When ErMoO<sub>4</sub> (erbium molybdenum oxide) [#141] is calculated with r²SCAN+SOC (remark: doubtful), the DOS within ~0.4 eV of E<sub>F</sub> is 0.714 states/eV per atom, the largest on-site spin moment is 2.596 μB and the magnitude of the largest atomic orbital magnetic moment is 1.049 μB. We ran GGA-PBEsol on the Co-Ni-Pt-Cu compound Co<sub>2</sub>Ni<sub>3</sub>Pt<sub>5</sub>Cu<sub>6</sub> [#1] (P1 order with 47% unlike pairs) and found that its DOS within ~0.4 eV of E<sub>F</sub> is 1.008 states/eV per atom, its near-E<sub>F</sub> spin polarization is -37.10 %, its largest on-site spin moment is 1.803 μB and its relative energy vs. the P1 ordering with 59% heteroatomic pairs is 23.38 meV/atom. We ran HSEsol on the W-Ru compound W<sub>6</sub>Ru<sub>7</sub> [#166] and found that its DOS within ~0.4 eV of E<sub>F</sub> is 0.774 states/eV per atom. We ran LDA on Ag5Te2Se [C2/c] (-2.4% biaxial strain in the (001) plane) (remark: doubtful: the average over energy may be far from the value at the Fermi level itself, and can even change the other way) and found that its DOS within ~0.4 eV of E<sub>F</sub> is 0.348 states/eV per atom. We ran optPBE-vdW on TiW<sub>2</sub>CrN<sub>4</sub> (titanium tungsten chromium nitride) [#156] (-2.4% biaxial strain in the (0001) plane) and found that its DOS within ~0.4 eV of E<sub>F</sub> is 0.507 states/eV per atom. We ran TM on NbWSe<sub>5</sub> (niobium tungsten selenide) [#11] (+2.4% biaxial strain in the (100) plane, other dimensions held) and found that its DOS within ~0.4 eV of E<sub>F</sub> is 0.203 states/eV per atom. When Zr3HfSe2Te6 [P2/m] is calculated with r²SCAN+rVV10, the DOS within ~0.4 eV of E<sub>F</sub> is 0.210 states/eV per atom. When Ti4RuFe3 [I4/mmm] is calculated with v2-sregTM (remark: doubtful: the average over energy may be far from the value at the Fermi level itself, and can even change the other way), the DOS within ~0.4 eV of E<sub>F</sub> is 0.349 states/eV per atom. When Nb<sub>4</sub>Ta<sub>2</sub>TiZrGe<sub>4</sub> [#25] (on the lattice of ZrTiTa2V4Ge4) is calculated with r²SCAN, the DOS within ~0.4 eV of E<sub>F</sub> is 0.402 states/eV per atom. We ran LDA on the Ni-Pd-Cu-In compound Ni<sub>2</sub>Pd<sub>4</sub>Cu<sub>3</sub>In<sub>3</sub> [#156] and found that its DOS within ~0.4 eV of E<sub>F</sub> is 0.562 states/eV per atom. We ran TASK on mu-Fe<sub>7</sub>W<sub>6</sub> and found that its DOS within ~0.4 eV of E<sub>F</sub> is 0.756 states/eV per atom, its near-E<sub>F</sub> spin polarization is -2.06 % and its largest on-site spin moment is 2.615 μB. When ZrTi<sub>3</sub>B<sub>2</sub> (zirconium titanium boride) [#2] (-1.5% biaxial strain in the (100) plane) is calculated with GGA-PBEsol, the DOS within ~0.4 eV of E<sub>F</sub> is 0.753 states/eV per atom, the energy difference ΔE with respect to the unstrained lattice is 6.447 meV/atom and the average in-plane stress (σ<sub>xx</sub> + σ<sub>yy</sub>)/2 (tensile > 0) is -5.153 GPa.